{"formula": "PdNiPt5Si2", "sg": "I-4m2, no. 119", "case": "+0.5% isotropic strain within the (001) plane", "xc": "r²SCAN", "length of lattice vector a [angstrom]": 3.907, "cell parameter along the c axis [angstrom]": 18.73, "density ρ [g cm⁻³]": 13.89, "mean nearest-neighbor separation [angstrom]": 2.431, "shortest bond length from Si to its first coordination sphere [angstrom]": 2.385, "maximum distance from Si to its first-shell neighbors [angstrom]": 2.414}